{"formula": "Au1 O16 Si7", "sg": "C2", "xc": "DFT-HSE06", "computed band gap [eV]": 1.08}
{"formula": "B2 NiGa", "xc": "DFT-PBEsol", "computed band gap [eV]": 0.00}
{"formula": "K2 Mg1 Mo1 O10 P2", "sg": "P1", "xc": "DFT-HSE06", "computed band gap [eV]": 3.81}
{"formula": "HfSe3 (hafnium selenide)", "sg": "P21/m", "xc": "G0W0 with spin-orbit coupling", "computed band gap [eV]": 1.09, "lab value": "optical gap = 1.02 eV (ZrSe3 type, diffuse reflectance spectroscopy)"}